- fluorinated m-HfO2(-111) slab with 18.3 F atoms per nm² of surface, surface Hf atom (bonded to 5 F and 3 O; 2.0 Å below the adsorbate-free surface's top heavy atom) beside intact adsorbed SiMe3(OMe), adsorbate coverage of 0.76 per nm²: r2SCAN+rVV10 (remark: the surface is metastable, as it has a lower form; a bond of the surface opens) Hf-F bond length (min) 1.93 Å, Hf-F bond length (max) 2.45 Å, Hf-O bond length (min) 1.98 Å, Hf-O bond length (max) 2.19 Å